r2SCAN+rVV10 predicts that the reaction Ge-Se + HCl → Ge-Cl + H-Se of one molecule with one Ge-Se bond in amorphous GeSe2 (at one 2.4 Å bond picked for a low product, with the attacked Ge bonded to 4 Se, and the leaving Se to 2 Ge at an angle of 79° to the bond, in the product) (remark: a learned potential made the glass) has a leaving-group distance d(Ge–Se_lg) at the attacked Ge of 4.57 Å, a distance between the attacked Ge and the Cl of the molecule of 2.17 Å, a separation of the migrating hydrogen from the molecule-derived chlorine of 3.14 Å and an interatomic distance between the departing Se and the migrating H of 1.48 Å.